We ran r²SCAN on Ba2(C3O3N3)(OCN) (space group P-1) (at 300 K) and found that its median speed (heat carriers along the worst direction) is 1.1 km/s and its median lifetime (heat carriers along the worst direction) is 4.7 ps. We ran r2SCAN+rVV10 on RbSc5Te8 (space group C2/m, monoclinic) (for T = 300 K) and found that its median speed (heat carriers along the best direction) is 1.2 km/s and its median lifetime (heat carriers along the best direction) is 5.3 ps.